Computed values

* defect complex of Ti_In and H near the interface of amorphous Al2O3 on amorphous In3GaZn2O8, 2.3 Å into the amorphous In3GaZn2O8 from interface 1: DFT-HSE06 (remark: one site in one model; not checked against measurements) H binding energy relative to interstitial H 5.3 Å into a-In3GaZn2O8, positive if bound, EF at the VBM of a-In3GaZn2O8 -0.54 eV, H binding energy relative to interstitial H 5.3 Å into a-In3GaZn2O8, positive if bound, EF at midgap of a-In3GaZn2O8 -0.54 eV, H binding energy relative to interstitial H 5.3 Å into a-In3GaZn2O8, positive if bound, EF at the CBM of a-In3GaZn2O8 -0.54 eV
* (N2)_i in amorphous In–Ga–Zn–O (In:Ga:Zn = 5:1:6), Fermi level at the conduction band minimum, against N2 gas: HSE06 (relaxed in HSE06) (remark: a learned potential made the glass; not checked against measurements; without dispersion) std. dev. of E_form over sites bordering voids at charge 0 0.30 eV
* Ir in Fm-3m, Cl trapped at a vacancy: DFT-r2SCAN (remark: not checked against measurements; the small cell strains the interstitial, raising its energy) log10 of the vacancy-to-host-atom ratio at which half of the chlorine is trapped at 100 °C -76.3, log10 of the vacancy-to-host-atom ratio at which half of the chlorine is trapped at 400 °C -43.0, log10 of the vacancy-to-host-atom ratio at which half of the chlorine is trapped at 800 °C -27.6
* monoclinic indium gallium zinc oxide (InGaZnO4) in P2/m, monoclinic, Sb_Ga, Ga and Zn ordered in rows, charge +1, spin 1/2, about Cs symmetry: r2SCAN on HSE06 geometries (remark: this charge is never the stable one) combined contribution of all gallium atoms to the net spin magnetisation 0.04 electrons, combined contribution of all indium atoms to the net spin magnetisation 0.02 electrons, combined contribution of all oxygen atoms to the net spin magnetisation 0.62 electrons, combined contribution of all antimony atoms to the net spin magnetisation 0.28 electrons, combined contribution of all zinc atoms to the net spin magnetisation 0.04 electrons